DFT (PBEsol) predicts that HgZn2S2Te (space group P3m1) has a volume of 23.9 Å³/atom.
DFT (r2SCAN) predicts that HfZn2 (space group P-3m1) has a DOS within ~0.2 eV of EF of 0.354 states/eV per atom, a direction-averaged Drude plasma frequency of 3.502 eV, a ħω_p,ab of 3.704 eV, a bare c-axis plasma frequency ωp,c of 3.059 eV, a product of resistivity and electron mean free path, averaged over directions of 21.11 10⁻¹⁶ Ω m² and a basal-plane ρλ of 19.12 10⁻¹⁶ Ω m².
optB88-vdW predicts that LuCuO2 (space group P63/mmc) (ε_biax = -0.5% in the (10-10) plane) has an energy relative to the unstrained structure of 0.582 meV per atom and an average in-plane stress (tensile positive) of -1.286 GPa.
DFT (r2SCAN) predicts that MgHg3Se3Te (space group P3m1) has a calculated density of 6.808 g/cc, a mean NN distance of 2.665 Å, an a-axis length of 4.409 Å, a unit-cell edge length c of 14.35 Å and an average nearest-neighbor distance at the 4-coordinate Hg site of 2.726 Å.
PET-OMat-S (machine-learned potential) predicts that Ag2In2SeS3 (space group C2) has a S-wave velocity of the polycrystalline material of 1.786 km s⁻¹ and a ΘD (elastic) of 201.7 K.
RPA@r²SCAN predicts that Al2H5F (space group C2) has a formation energy referenced to the R-3c phases of AlH3 and AlF3 of 22.31 meV per atom.
hybrid DFT (HSE06) gives Ag3SbTe3 (space group R3c) a calculated minimum direct energy gap of 1.606 eV and a hole effective mass mh* harmonically averaged over directions of 0.459 m_0.
DFT (PBEsol) predicts that WVSi2C4 (space group P3m1) has a formation energy from the elements of 0.12 eV per atom.